When substitutional Cd on the In site (CdIn) in bixbyite In<sub>2</sub>O<sub>3</sub> (space group Ia-3) (6-coordinate In site, mean In–O bond length 2.19 Å, spin-only moments 2 μB (charge +1) and 1 μB (charge 0)) is calculated with HSE06 hybrid DFT (remark: the same atoms are lower as another defect; the host also self-traps holes; such barriers missed their lab check, and real ones can be far lower), the classical barrier to hole trapping by the defect in charge state 0, from configuration-coordinate curves is 0.01 eV and the hole capture barrier from Marcus theory (initial charge state 0) is 0.02 eV.
When substitutional N on the O site (NO) in ferroelectric orthorhombic HfO<sub>2</sub> (on O bonded to 4 Hf at 2.18 Å on average, magnetization 0 μB per cell at charge +5 and 1 μB per cell at charge +4, not the lowest-energy form at charge +4) is calculated with r2SCAN meta-GGA (remark: it has rearranged away from the named sites; one charge is never the lowest (negative U); an unsure charge correction; the carrier changes its orbital on the way; one vibration describes it poorly; a lower structure may be missing; such barriers missed their lab check, and real ones can be far lower), the classical barrier to hole trapping by the defect in charge state +4, from configuration-coordinate curves is 0.97 eV.
We ran DD-r2SCAN on Ga on Sn's site in rutile SnO2 (space group P42/mnm) (net spin 1 μB at charge 0 and 0 μB at charge -1) (remark: the carrier changes its orbital on the way; from an extrapolated curve; such barriers missed their lab check, and real ones can be far lower) and found that its classical barrier to hole trapping by the defect in charge state -1, from configuration-coordinate curves is 0.00 eV.
We ran HSE06 hybrid DFT on Be on Ga's site next to a vacancy of O in β-Ga2O3 (space group C2/m) (on the Ga site with 4 O neighbours at a mean 1.84 Å and the O site with 3 Ga neighbours at a mean 1.91 Å, net spin 1 μB at charge 0 and 0 μB at charge -1, in a metastable form at charge -1) (remark: one charge is never the lowest (negative U); such barriers missed their lab check, and real ones can be far lower) and found that its classical barrier for electron capture at charge state 0 (configuration-coordinate diagram) is 0.22 eV.
We ran r2SCAN meta-GGA on a defect pair of substitutional C on the O site and Li in an interstitial position (C<sub>O</sub>–Li<sub>i</sub>) in low quartz (SiO<sub>2</sub>) (total spin moment of 1 μB in the +2 charge state and 2 μB in the +1 charge state, with a metastable structure in the +1 charge state) (remark: one charge is never the lowest (negative U); the pair isn't bound at some charges; one vibration describes it poorly; from an extrapolated curve; such barriers missed their lab check, and real ones can be far lower) and found that its classical barrier for electron capture at charge state +2 (configuration-coordinate diagram) is 0.06 eV, its Marcus activation energy for electron capture by the defect in charge state +2 is 0.14 eV and its hole capture barrier from Marcus theory (initial charge state +1) is 0.01 eV.
When substitutional Rh on the Hf site (RhHf) in ordered Hf<sub>0.5</sub>Zr<sub>0.5</sub>O<sub>2</sub> (space group Pc) (net spin moment: 1 μB for charge 0, 0 μB for charge -1) is calculated with HSE06 hybrid DFT (remark: the host also self-traps holes; from an extrapolated curve; such barriers missed their lab check, and real ones can be far lower), the classical barrier to hole trapping by the defect in charge state -1, from configuration-coordinate curves is 0.35 eV.
When a defect pair of substitutional N and substitutional S (NSi–SSi) in Si (net spin moment: 0 μB for charge +1, 1 μB for charge 0) is calculated with HISS (remark: depends on the cell's size; such barriers missed their lab check, and real ones can be far lower), the classical barrier for electron capture at charge state +1 (configuration-coordinate diagram) is 0.04 eV and the Marcus activation energy for electron capture by the defect in charge state +1 is 0.03 eV.
When a vacancy of O in theta-Al2O3 (space group C2/m) (on the O site with 3 Al neighbours at a mean 1.83 Å, net spin 1 μB at charge +1 and 0 μB at charge 0, in a metastable form at charge 0) is calculated with r2SCAN meta-GGA (remark: one charge is never the lowest (negative U); such barriers missed their lab check, and real ones can be far lower), the classical barrier for electron capture at charge state +1 (configuration-coordinate diagram) is 0.48 eV, the Marcus activation energy for electron capture by the defect in charge state +1 is 0.36 eV, the classical barrier to hole trapping by the defect in charge state 0, from configuration-coordinate curves is 0.16 eV and the hole capture barrier from Marcus theory (initial charge state 0) is 0.16 eV.